r²SCAN run on Sc5Ni4Si6 in Immm, no. 71, (123) surface, ISPIN = 1 finished: work function = 4.09 eV
r²SCAN run on Ta2CrB2 in P4/mbm, no. 127 finished: crystal density = 12.82 g/cm³, ΔE vs. competing phases = -21 meV/atom, atomization energy per atom = 7.08 eV per atom, DOS at EF = 0.27 per eV per atom
G0W0@r²SCAN, with the vacuum from r²SCAN run on Ca2TiO4 in Pbam, no. 55, (111) surface, atoms: as cut finished: IP (G0W0) = 6.77 eV, depth of the G0W0 quasiparticle conduction band edge below the vacuum level = 1.91 eV
r²SCAN run on ThCo2Ge2 in I4/mmm, no. 139 finished: elongation of the Wulff shape = 1, flatness of the minimum-surface-energy crystal shape = 1.456, fractional area of the dominant set of symmetry-equivalent faces on the Wulff polyhedron = 51 %, weighted surface energy of the Wulff shape = 1.49 J/m2, formation energy at a particle size of 5 nm = -0.362 eV per atom, sphericity of the equilibrium crystal shape = 0.92
r²SCAN run on CaSc2O4 in Pnma, (001) surface (remark: on (001), with the saddle 0.51 eV below the gas) finished: energy barrier for dissociative chemisorption of H2O(g) with the chosen functional = 0.00 eV
HSEsol run on BaMg7Cd16Se16S8 in Pm, no. 6 finished: calculated band-gap energy = 2.32 eV
r²SCAN+rVV10 run on HgGa4Sb4Te in R3m, no. 160 finished: lowest formation energy of an AB + BA antisite defect pair = 0.11 eV
r²SCAN run on Pt2Ge in I4/mmm, no. 139 finished: formation energy = -0.43 eV per atom
r²SCAN run on HfAl2 in Fd-3m, no. 227 finished: spin polarization of the current (negative for minority spin) = 0.00 %, lowest plasma frequency ωp along any direction = 2.23 eV, ħω_p (largest principal component) = 2.23 eV, resistivity scaling figure of merit ρ0 × λ = 43.9 10⁻¹⁶ Ω m², best-axis resistivity scaling figure of merit ρ0 × λ = 43.9 10⁻¹⁶ Ω m², worst-axis ρλ product = 43.9 10⁻¹⁶ Ω m²
r²SCAN, for its lowest face run on Sc5AsTe5 in C2/m, no. 12 finished: surface energy = 0.35 J/m2, workfunction ϕ = 3.82 eV
r²SCAN run on monoclinic ZrO2 in P21/c, no spin finished: formation energy = -3.74 eV per atom [experiment: ZrO2 (monoclinic, P21/c): formation enthalpy -263.1 kcal/mol (298 K)]
r²SCAN+U run on ordered Ba0.125Sr0.875CuF4 in I422, no. 97 finished: formation energy = -3.07 eV per atom
r²SCAN+rVV10 run on YPdZn in Pnma, no. 62 finished: crystal density = 7.54 g/cm³, ΔE vs. competing phases = -40 meV/atom, atomization energy per atom = 4.25 eV per atom, DOS at EF = 0.46 per eV per atom
r²SCAN+rVV10 run on MgSc2Te4 in R-3m, no. 166 finished: crystal density = 5.11 g/cm³, atomization energy per atom = 4.14 eV per atom
r²SCAN+rVV10 run on PbFCl-type CaBrF in P4/nmm finished: volume = 19.8 Å³ per atom
r²SCAN run on Sc11Cu4In9 in Cmmm finished: calculated band-gap energy = 0.00 eV